First-principles data

C1 Zr1 in #225, interstitial Si diffusion | r2SCAN | Bader charge of Si (in the lowest state): 2.38 e | magnetic moment of Si (in the lowest state): 0 μB | relaxation volume (in the lowest state): 16.7 Å³ | shortest Si-C distance (in the lowest state): 1.91 Å | shortest Si-Zr distance (in the lowest state): 2.40 Å